Calculated properties

Task: estimate the rev-vdW-DF2 on r2SCAN+rVV10 geometries result for the reaction Si-OH + NH3 → Si-NH2 + H2O of one molecule with one Si-OH bond in amorphous SiO2 with one OH group to six Si (modelled as Si36O75H6) (at one 1.61 Å bond picked as typical, with the attacked Si bonded to 4 O, and the leaving O to 1 H and 1 Si at an angle of 123° to the bond) (remark: not checked against measurements; the glass is a bond-switching model).
Answer: energy of the molecule beside the bond before it reacts (relative to the free gas and the empty glass) -0.45 eV

Task: estimate the scalar-relativistic r2SCAN result for an isolated system of two neutral gallium atoms (pair energy minus the sum of the isolated-atom energies, lowest state found) (remark: not checked against measurements).
Answer: interaction energy (1.2 Å apart) 38.88 eV, interaction energy (1.3 Å apart) 24.54 eV, interaction energy (1.4 Å apart) 15.43 eV, interaction energy (1.5 Å apart) 9.494 eV, interaction energy (1.6 Å apart) 5.569 eV and interaction energy (1.8 Å apart) 1.213 eV

Q: What does PBE0-D3(BJ)//ωB97X-D3(BJ) give for the gas-phase dissociative ionization e⁻ + Ru(allyl)I(CO)2 → Ru(allyl)(CO)2⁺ + I + 2 e⁻ (remark: not checked against measurements)?
A: The thermochemical threshold energy at 0 K is 9.47 eV.

Q: What does transition-state theory on r2SCAN+rVV10 give for tricarbonyl(cycloheptatriene)molybdenum adsorbed on methylated a-SiO2 (SiOCH model) with 2.8 Si-CH3 and 1.4 OH per nm² (1.45 nm² periodic slab model) (remark: not checked against measurements; one patch of a glass that a learned potential made; the slab may have a lower form)?
A: The Arrhenius activation energy of molecular desorption (250 °C) is 0.71 eV, the log10 of the prefactor of molecular desorption in s⁻¹ (250 °C) is 18.5, the log10 of the rate constant of molecular desorption in s⁻¹ (150 °C) is 10.0, the log10 of the rate constant of molecular desorption in s⁻¹ (250 °C) is 11.7 and the log10 of the rate constant of molecular desorption in s⁻¹ (350 °C) is 12.8.

Task: estimate the r2SCAN-D4//ωB97X-D3(BJ) result for the gas-phase ion-pair formation e⁻ + Ta(NMe2)5 → Ta(NMe2)4⁺ + NMe2⁻ + e⁻ (remark: not checked against measurements).
Answer: thermochemical threshold energy at 0 K 6.58 eV

Q: What does r2SCAN-D4//ωB97X-D3(BJ) give for the TeH⁺ + Br + 2e⁻ channel in electron ionization of gaseous TeHBr (remark: not checked against measurements)?
A: The thermochemical threshold energy at 0 K is 11.13 eV.

Q: What does ωB97M-V/C-PCM//B3LYP-D4 give for the aqueous cleavage of the Si-O bond of Si(C2H5)(OH)2-OSiH3 (a cluster model of a low-k film or a silane's monolayer) by HF (3 further explicit waters, etchant at 1 mol/L, associative path) (remark: this method missed its lab check; the change with temperature is unreliable)?
A: The log10 of the Eyring rate per bond in s⁻¹ (80 °C, 1 mol/L of etchant) is 0.0.

Task: estimate the harmonic transition-state theory on RPBE//rev-vdW-DF2 result for Mo(CO)3* → Mo(CO)2* + CO* on Si-terminated Mo3Si(110) (remark: an earlier saddle may be higher).
Answer: log10 of the forward rate constant in s⁻¹ (200 °C) 5.4, log10 of the forward rate constant in s⁻¹ (300 °C) 6.6, log10 of the forward rate constant in s⁻¹ (400 °C) 7.4 and log10 of the backward rate constant in s⁻¹ (300 °C, per site at unit coverages) 8.3

Task: estimate the transition-state theory on PBE0-D3(BJ) result for the gas-phase reaction Al(OMe)3 + NH3 → Al(NH2)(OMe)2 + MeOH (remark: not checked against measurements; the saddle lies below the separated products; the reactants first form a complex; the barrier from the reactants' complex may be much higher).
Answer: log10 of the rate per molecule in s⁻¹ under 100 Pa of the co-reactant (200 °C) 4.0, log10 of the rate per molecule in s⁻¹ under 100 Pa of the co-reactant (300 °C) 4.8 and log10 of the rate per molecule in s⁻¹ under 100 Pa of the co-reactant (400 °C) 5.4

Q: What does HSE06-D3(BJ)//r2SCAN+rVV10 give for the reaction CH3* + H* → CH4(g) (recombinative desorption) at the two atoms of one dimer (Ge-CH3 and Ge-H) on 2×1-reconstructed Si(001), otherwise H-terminated (2.36 nm² simulation cell) (remark: not checked against measurements)?
A: The reaction energy (to the separated products) is 1.18 eV, the reaction energy (to the adsorbed products, before desorption) is 0.96 eV and the desorption energy of the gaseous product is 0.22 eV.

Q: What does r2SCAN on r2SCAN+rVV10 geometries give for a surface Ru atom (bonded to 9 Ru, and to Cl and W of the adsorbate; 0.1 Å above the adsorbate-free surface's top heavy atom; one of 2 alike) beside the adsorbed product of the step WCl4* → WCl3* + Cl* (earlier: WCl5 dissociates at its bond to Cl) on bare (0001)-oriented ruthenium surface (surface concentration Γ = 0.99 nm⁻²) (remark: the product may have lower forms)?
A: The Bader charge of Ru (ground state) is 0.06 e, the Bader charge of Ru (with the core hole, counting its charge) is -0.22 e and the range of the initial-state Ru 3d5/2 shifts over the like atoms (highest less lowest) is 0.08 eV.

Task: estimate the RPBE-D3//r2SCAN+rVV10 result for SiHMe3 adsorbed on amorphous HfO2 with 6.7 OH per nm² (non-dissociative adsorption, θ = 0.84 nm⁻²) (remark: not checked against measurements; one small patch, and a learned potential made the glass).
Answer: adsorption energy (negative if bound) -0.71 eV